Computed values

## fcc Au Σ9 (221)[11̄0] symmetric tilt GB, pulled along its normal at 0 K with the lateral lattice held, 76-site bicrystal 5.8 Å across at its narrowest with boundaries 13 Å apart, 450 eV cutoff, strain counted from the clean bicrystal's length
r2SCAN results
length of the most elongated Au–Au bond at the maximum stress: 3.71 Å
largest pore radius at the highest stress, measured to nuclear positions: 2.4 Å
maximum transverse slip between neighbouring atoms at the ideal strength point: 0.3 Å